Computed values

crystal & space group & case & functional & remark & lowest plasmon energy for the electric field along the most conductive direction or averaged over directions [eV] \\
\hline
Sr$_{3}$FeWMoO$_{9}$ & P4mm, no. 99 & wavelength: 555, thickness: 200 & r2SCAN, for the best-conducting or the mean polarisation & above a zero of ε1 at 0.77 eV that is too damped to count & 1.59 \\
Ti$_{3}$Nb$_{3}$W$_{2}$O$_{16}$ & C2, no. 5 & - & r2SCAN, for the best-conducting or the mean polarisation & above a zero of ε1 at 1.32 eV that is too damped to count & 3.49 \\
SiC$_{3}$ & Pnnm, no. 58 & - & r2SCAN+rVV10, for the best-conducting or the mean polarisation & - & 3.09 \\
LaNb$_{2}$O$_{6}$ & Pmma, no. 51 & - & r2SCAN, for the best-conducting or the mean polarisation & - & 1.67 \\
CaLuHf2N4 & R-3m & - & r2SCAN, for the best-conducting or the mean polarisation & - & 1.81 \\
NiCu3Ga4Al4 & R3m & - & r2SCAN, for the best-conducting or the mean polarisation & - & 15.13 \\
CsCr$_{3}$S$_{3}$ & Fmmm, no. 69 & - & r2SCAN, for the best-conducting or the mean polarisation & - & 1.46 \\
YZr$_{6}$N$_{8}$ & Fm$\bar{3}$m, no. 225 & - & r2SCAN, for the best-conducting or the mean polarisation & above a zero of ε1 at 1.68 eV that is too damped to count & 14.56 \\